MnAs<sub>2</sub> (Pnnm) by r2SCAN meta-GGA → magnetic moment per atom 0.0 Bohr magnetons per atom
SrGe2B2O8 (Pnma) by r2SCAN meta-GGA → magnetic moment per atom 0.0 Bohr magnetons per atom
Ca<sub>15</sub>Ge<sub>7</sub>Si<sub>2</sub>O<sub>32</sub> (P1) by r2SCAN meta-GGA → magnetic moment per atom 0.0 Bohr magnetons per atom
RuRh<sub>5</sub>Pd<sub>4</sub>Al<sub>8</sub>Ge<sub>2</sub> (I-4m2) by r2SCAN meta-GGA → magnetic moment per atom 0.0 Bohr magnetons per atom
W<sub>4</sub>CoNi<sub>4</sub>Pt<sub>3</sub> (Pmm2) by r2SCAN meta-GGA → magnetic moment per atom 0.0 Bohr magnetons per atom
Sr<sub>3</sub>B<sub>3</sub>N<sub>4</sub>SCl (Cmc2<sub>1</sub>) by r2SCAN+rVV10 → magnetic moment per atom 0.0 Bohr magnetons per atom
Zr<sub>5</sub>TiO<sub>12</sub> (Pc) by r2SCAN+rVV10 → magnetic moment per atom 0.0 Bohr magnetons per atom
K2SeS4 (P-4) by HSE06+D3 → magnetic moment per atom 0.0 Bohr magnetons per atom
hexagonal ZrRuAs by r2SCAN meta-GGA → magnetic moment per atom 0.0 Bohr magnetons per atom
triclinic NaCr4Tc(CO)20(C2HNF2)3(CN)F2 (P1, No. 1) by r2SCAN+rVV10 → magnetic moment per atom 0.0 Bohr magnetons per atom
MgAl2Si10O24 (Cm) by r2SCAN meta-GGA → magnetic moment per atom 0.0 Bohr magnetons per atom
Be<sub>9</sub>Sc<sub>2</sub>N<sub>8</sub> (P6<sub>3</sub>/mmc) by r2SCAN meta-GGA → magnetic moment per atom 0.0 Bohr magnetons per atom